Simulation summary

Fe2VSb3O12 in I41md; r2SCAN+U; G 104 GPa; Young's modulus E 268 GPa
NdTaS3 in Pma2; GGA-PBE (remark: 4f levels left out); theoretical band gap 0.00 eV
MoNbH2 in Pmna, No. 53, no spin; r²SCAN; G 67 GPa; Young's modulus E 181 GPa
CdPbO2 in P3121, No. 152; r2SCAN+rVV10; net spin moment 0.00 Bohr magnetons per atom
CsN3 (caesium azide) in C2/m, No. 12; G0W0 with the Bethe-Salpeter equation (from r2SCAN); G0W0-BSE energy of the first direct exciton 4.69 eV; theoretical Eb of the optical-gap exciton 3.07 eV
InBiSe3 in R3m, No. 160; optB86b-vdW; formation energy -0.44 eV per atom
V3LiO6 in C2, No. 5; r²SCAN; crystallographic density Dx 4.45 g cm⁻³; atomization energy per atom 5.86 eV per atom; DOS at the Fermi level 0.173 per eV per atom
Ca2AuBi in Fm-3m; r²SCAN; crystallographic density Dx 7.42 g cm⁻³; energy above the lowest-energy combination of other phases 3 meV/atom; atomization energy per atom 3.40 eV per atom
Li2BaSrP2 in P-3m1; r2SCANh; theoretical smallest direct gap 1.99 eV; crystallographic density Dx 3.50 g cm⁻³; energy above the lowest-energy combination of other phases 1 meV/atom
ScYCl6 in R3, No. 146; r2SCAN+rVV10; average volume per atom 27.6 Å³ per atom
Na2PtP in Cmcm; r²SCAN; formation energy -0.61 eV per atom
HgBi2O2S2 in C2/m, No. 12; r2SCAN+D4; formation energy -0.86 eV per atom
FeReB in Pnma, No. 62; GGA-PBE; G 160 GPa; Young's modulus E 416 GPa
ThZrMn4 in Cmc21; r²SCAN; maximum local magnetic moment 3.54 μB; magnetization 0.62 T; modulus of the electron spin polarization P(EF) 1 %; energy advantage of parallel spin alignment over the best alternative arrangement -108 meV per magnetic atom
Cs3NiO6 in P-1, No. 2; r2SCAN+U; formation energy -1.10 eV per atom
CsCl-type argentous fluoride; HSE; formation energy -1.01 eV per atom; vs experiment: AgF (fluorargyrite): formation enthalpy = -48.9 kcal/mol (298 K)